Simulation summary

DD-r2SCAN + one-dimensional multiphonon theory with HSE06 coupling run on wurtzite GaN [P63mc], N on Ga's site, net spin 1 μB at charge +3 and 0 μB at charge +2 (remark: the repulsion is overstated; such values missed their lab check badly, and real capture can be far faster) finished: hole trapping cross-section at 300 K, direct multiphonon mechanism, trap charge +2 before capture = 1e-18 cm²
DD-r2SCAN + one-dimensional multiphonon theory with HSE06 coupling run on monoclinic hafnium dioxide, Mn_Hf, net spin moment: 4 μB for charge +1, 3 μB for charge 0 (remark: the spin is unsure; the host also self-traps holes; from an extrapolated curve; other routes probably dominate; such values missed their lab check badly, and real capture can be far faster) finished: hole trapping cross-section at 300 K, direct multiphonon mechanism, trap charge 0 before capture = 6.7e-17 cm²
HISS + one-dimensional multiphonon theory with HSE06 coupling run on β-trisilicon tetranitride [P63/m], N_Si, net spin moment: 0 μB for charge -1, 1 μB for charge -2 (remark: depends on where the coupling is taken; such values missed their lab check badly, and real capture can be far faster) finished: electron trapping cross-section at 300 K, direct multiphonon mechanism, trap charge -1 before capture = 1.8e-24 cm²